Computed values

Compound & Space group & Case & Method & Remark & Result \\
\hline
MoAs & P-6m2 & on the lattice of MoP & N12 & - & theoretical E$_{g}$ 0.00 eV \\
AgCuIn$_{2}$Te$_{4}$ & I$\bar{4}$2m, no. 121 & - & optB88-vdW & - & theoretical E$_{g}$ 0.00 eV \\
Fe$_{7}$Ga & I4/mmm, no. 139 & +3% equibiaxial strain in (110) & r2SCAN+rVV10 & - & average volume per atom 12.0 Å3/atom \\
KYSSe & R3m, no. 160 & - & r2SCAN & without LO-TO splitting & highest phonon wavenumber at q = 0 (without LO–TO splitting) 259 1/cm \\
Hf$_{2}$PtSSe$_{5}$ & P3m1, no. 156 & pressure: 4 GPa & HSE06 & doubtful & theoretical E$_{g}$ 0.22 eV \\
Mg$_{3}$Cd$_{3}$S$_{5}$Se & P3m1, no. 156 & - & PET-OMAD-S (machine-learned potential) & - & Voigt–Reuss–Hill shear modulus 15.39 GPa; aggregate Young's modulus Y (VRH) 42.27 GPa; second-order elastic constant C$_{11}$ 77.75 GPa; second-order elastic constant C$_{12}$ 48.72 GPa; second-order elastic constant C$_{13}$ 41.22 GPa; second-order elastic constant C$_{33}$ 82.79 GPa \\
Ag$_{2}$Au$_{2}$SnSb & P4mm, no. 99 & - & HSE06 & - & min. optical phonon freq. at Γ (imag. as negative) 34.39 1/cm \\
In$_{2}$Ga$_{5}$P$_{4}$As$_{3}$ & Cm, no. 8 & - & PBEsol & - & average volume per atom 22.6 Å3/atom \\